First-principles data

r2SCAN meta-GGA predicts that a free-standing 0.59 nm thick (001) film of NbAs [I41md] (4 atomic layers, unlike faces with the top one Nb-terminated, with 8.3 F atoms/nm² adsorbed in an ordered layer on the top face) (remark: magnetic here, unlike the bulk, perhaps spuriously; functionals differ widely on its moments) has a DOS at EF per conductor atom of 0.327 states/(eV atom).

r2SCAN on PBEsol geometries gives randomly placed P atoms on Si sites in CoSi2 [Fm-3m] (5.8 per 100 lattice sites, or 9% of the Si sites) a Fermi-level DOS per atom of 0.27 states/(eV atom).